- nickel copper germanide Ni₃CuGe₆ (I4/mmm): r2SCAN, quasi-harmonic to first order αV/3 at 300 K (r2SCAN) 17.4 ×10⁻⁶ K⁻¹, r²SCAN mean coefficient of linear thermal expansion (CLTE) between 300 and 1000 K 18.2 ×10⁻⁶ K⁻¹, mode-averaged Grüneisen parameter at 300 K calculated with the r²SCAN functional 2.27, αV BT (300 K, r²SCAN) 6.12 MPa/K
- zirconium tin oxide ZrSn₃O₈ (P2/c): r2SCAN, quasi-harmonic to first order αV/3 at 300 K (r2SCAN) 3.5 ×10⁻⁶ K⁻¹, r²SCAN mean coefficient of linear thermal expansion (CLTE) between 300 and 1000 K 4.8 ×10⁻⁶ K⁻¹, mode-averaged Grüneisen parameter at 300 K calculated with the r²SCAN functional 0.77, αV BT (300 K, r²SCAN) 1.97 MPa/K
- zirconium rhodium boride Zr₂Rh₆B (Fm-3m): r2SCAN, quasi-harmonic to first order αV/3 at 300 K (r2SCAN) 7.6 ×10⁻⁶ K⁻¹, r²SCAN mean coefficient of linear thermal expansion (CLTE) between 300 and 1000 K 8.2 ×10⁻⁶ K⁻¹, mode-averaged Grüneisen parameter at 300 K calculated with the r²SCAN functional 2.01, αV BT (300 K, r²SCAN) 5.30 MPa/K
- AlB2-type vanadium diboride (P6/mmm): r2SCAN, quasi-harmonic to first order αV/3 at 300 K (r2SCAN) 6.0 ×10⁻⁶ K⁻¹, r²SCAN mean coefficient of linear thermal expansion (CLTE) between 300 and 1000 K 8.1 ×10⁻⁶ K⁻¹, mode-averaged Grüneisen parameter at 300 K calculated with the r²SCAN functional 1.55, αV BT (300 K, r²SCAN) 5.04 MPa/K [lab value: linear thermal expansion coefficient 7.5 10⁻⁶/K (293 to 1273 K)]
- BeAl₂O₄ (beryllium aluminum oxide) (R-3): r2SCAN, quasi-harmonic to first order αV/3 at 300 K (r2SCAN) 1.9 ×10⁻⁶ K⁻¹, r²SCAN mean coefficient of linear thermal expansion (CLTE) between 300 and 1000 K 4.0 ×10⁻⁶ K⁻¹, mode-averaged Grüneisen parameter at 300 K calculated with the r²SCAN functional 0.39, αV BT (300 K, r²SCAN) 0.94 MPa/K [lab value: BeAl2O4 (chrysoberyl, Pnma): linear thermal expansion coefficient 6 10⁻⁶/K (single crystal, along principal axis 1 of 3); BeAl2O4 (olivine, Pnma): Grüneisen parameter 1.272 (298 K, ultrasonic pulse)]
- yttrium ruthenium oxide Y₃RuO₆ (R-3): r2SCAN, quasi-harmonic to first order αV/3 at 300 K (r2SCAN) 8.7 ×10⁻⁶ K⁻¹, r²SCAN mean coefficient of linear thermal expansion (CLTE) between 300 and 1000 K 10.0 ×10⁻⁶ K⁻¹, mode-averaged Grüneisen parameter at 300 K calculated with the r²SCAN functional 1.68, αV BT (300 K, r²SCAN) 4.25 MPa/K
- intermetallic Na₅Sr₆Mg₇ (P-3m1): r2SCAN, quasi-harmonic to first order αV/3 at 300 K (r2SCAN) 27.3 ×10⁻⁶ K⁻¹, mode-averaged Grüneisen parameter at 300 K calculated with the r²SCAN functional 1.21, αV BT (300 K, r²SCAN) 1.39 MPa/K
- intermetallic Hf₂Mn₃Co (P4₃32): r2SCAN, quasi-harmonic to first order αV/3 at 300 K (r2SCAN) 9.5 ×10⁻⁶ K⁻¹, r²SCAN mean coefficient of linear thermal expansion (CLTE) between 300 and 1000 K 9.8 ×10⁻⁶ K⁻¹, mode-averaged Grüneisen parameter at 300 K calculated with the r²SCAN functional 1.27, αV BT (300 K, r²SCAN) 3.23 MPa/K